When Li12Bi4SO11 (space group Amm2) is calculated with DFT-PBE, the density of states within about 0.4 eV of the Fermi level is 0.208 states/eV per atom.